AlN (aluminum nitride), N–N complex (N_i–N_i), charge +1, spin 1/2, about C1 symmetry, nucleus: Al with 4 N at 1.85 to 1.88 Å, 2.91 Å from the atom with the most spin
functional: r2SCAN on HSE06 geometries
²⁷Al CQ: -4.12 MHz
local spin population from Voronoi analysis: 0.010 electrons

alpha-Al2O3 (space group R-3c), interstitial Co, charge +2, spin 3/2, about Ci symmetry, nucleus: Al with 6 O at 1.81 to 2.08 Å, 2.84 Å from the atom with the most spin, mean of 2 alike
functional: PBEsol on HSE06 geometries
²⁷Al CQ: -2.60 MHz
local spin population from Voronoi analysis: 0.001 electrons

bixbyite indium(III) oxide, Al–N complex (AlIn–NO), charge +2, spin 1/2, on the In site with 6 O at a mean 2.19 Å, about C1 symmetry, nucleus: Al with 4 O at 1.85 to 1.96 Å and 1 N at 1.91 Å, part of the defect, 1.91 Å from the atom with the most spin
functional: r2SCAN on HSE06 geometries
²⁷Al CQ: -5.10 MHz
local spin population from Voronoi analysis: 0.000 electrons